At the DFT-r2SCAN level, cubic Li5Ir2Sn (Pn-3m, #224) shows a heat of formation of -0.2 eV/atom.
At the PBE+D3 level, ScTiAsSe2 (R3m) shows a net spin moment of 0.0 Bohr magnetons per atom.